Compound	Case	Method	Remark	Result
an isolated pair of neutral Y and Sb atoms	lowest electronic state found, relative to the separate atoms	scalar-relativistic CCSD(T)	not checked against measurements	interaction energy (0.4 Å apart) 5491.7 eV; interaction energy (0.45 Å apart) 3908.1 eV; interaction energy (0.5 Å apart) 2883.3 eV; interaction energy (0.6 Å apart) 1674.4 eV; interaction energy (0.7 Å apart) 1000.0 eV; interaction energy (0.8 Å apart) 600.3 eV
an isolated pair of neutral Y and Pb atoms	lowest electronic state found, relative to the separate atoms	scalar-relativistic PBE0	not checked against measurements	interaction energy (0.8 Å apart) 730.9 eV; interaction energy (0.9 Å apart) 451.2 eV; interaction energy (1 Å apart) 287.1 eV
single gas-phase pair of neutral Ni and Tl atoms	pair energy minus the sum of the isolated-atom energies, lowest state found	scalar-relativistic Hartree-Fock	not checked against measurements; lacks spin-orbit coupling, which matters here	interaction energy (1.6 Å apart) 16.39 eV; interaction energy (1.8 Å apart) 7.770 eV; interaction energy (2 Å apart) 3.965 eV; interaction energy (2.2 Å apart) 1.912 eV
an isolated pair of neutral Ca and Br atoms	lowest electronic state found, relative to the separate atoms	scalar-relativistic MP2	not checked against measurements	interaction energy (1.6 Å apart) 12.19 eV; interaction energy (1.8 Å apart) 3.731 eV; interaction energy (2 Å apart) -0.649 eV; interaction energy (2.2 Å apart) -2.742 eV
single gas-phase pair of neutral Li and Mo atoms	pair energy minus the sum of the isolated-atom energies, lowest state found	scalar-relativistic CCSD(T)	not checked against measurements	interaction energy (0.35 Å apart) 791.3 eV; interaction energy (0.4 Å apart) 563.8 eV; interaction energy (0.45 Å apart) 408.4 eV; interaction energy (0.5 Å apart) 301.0 eV; interaction energy (0.6 Å apart) 172.9 eV; interaction energy (0.7 Å apart) 105.5 eV
single gas-phase pair of neutral Sc and Zr atoms	pair energy minus the sum of the isolated-atom energies, lowest state found	scalar-relativistic LDA	not checked against measurements	interaction energy (2 Å apart) -3.055 eV; interaction energy (2.2 Å apart) -3.420 eV
single gas-phase pair of neutral Zr and Te atoms	pair energy minus the sum of the isolated-atom energies, lowest state found	scalar-relativistic r2SCAN	not checked against measurements; r2SCAN's free Zr atom has a configuration that isn't the lowest in CCSD(T)	interaction energy (1.1 Å apart) 170.2 eV; interaction energy (1.2 Å apart) 116.1 eV; interaction energy (1.3 Å apart) 79.11 eV; interaction energy (1.4 Å apart) 53.71 eV; interaction energy (1.5 Å apart) 35.94 eV; interaction energy (1.6 Å apart) 23.84 eV
an isolated pair of neutral Ge and La atoms	lowest electronic state found, relative to the separate atoms	scalar-relativistic r2SCAN	not checked against measurements	interaction energy (0.3 Å apart) 10533.2 eV; interaction energy (0.35 Å apart) 7137.6 eV; interaction energy (0.4 Å apart) 4928.5 eV; interaction energy (0.45 Å apart) 3457.4 eV; interaction energy (0.5 Å apart) 2508.3 eV; interaction energy (0.6 Å apart) 1416.0 eV
single gas-phase pair of neutral Ni and Sb atoms	pair energy minus the sum of the isolated-atom energies, lowest state found	scalar-relativistic r2SCAN	not checked against measurements	interaction energy (0.3 Å apart) 8858.7 eV; interaction energy (0.35 Å apart) 5959.6 eV; interaction energy (0.4 Å apart) 4166.0 eV; interaction energy (0.45 Å apart) 2994.5 eV; interaction energy (0.5 Å apart) 2138.5 eV; interaction energy (0.6 Å apart) 1139.3 eV
an isolated pair of neutral He and Br atoms	lowest electronic state found, relative to the separate atoms	scalar-relativistic Hartree-Fock	not checked against measurements	interaction energy (0.3 Å apart) 595.4 eV; interaction energy (0.35 Å apart) 421.8 eV; interaction energy (0.4 Å apart) 311.4 eV; interaction energy (0.45 Å apart) 235.2 eV; interaction energy (0.5 Å apart) 179.4 eV; interaction energy (0.6 Å apart) 105.4 eV
single gas-phase pair of neutral H and Cu atoms	pair energy minus the sum of the isolated-atom energies, lowest state found	scalar-relativistic MP2	not checked against measurements	interaction energy (0.05 Å apart) 5743.0 eV; interaction energy (0.07 Å apart) 3617.0 eV; interaction energy (0.1 Å apart) 2130.8 eV; interaction energy (0.125 Å apart) 1497.0 eV; interaction energy (0.15 Å apart) 1102.5 eV; interaction energy (0.2 Å apart) 645.6 eV
an isolated pair of neutral V and Ni atoms	lowest electronic state found, relative to the separate atoms	scalar-relativistic PBE0	not checked against measurements	interaction energy (0.2 Å apart) 11725.5 eV; interaction energy (0.25 Å apart) 7110.9 eV; interaction energy (0.3 Å apart) 4564.0 eV; interaction energy (0.35 Å apart) 3092.6 eV; interaction energy (0.4 Å apart) 2193.5 eV; interaction energy (0.45 Å apart) 1573.7 eV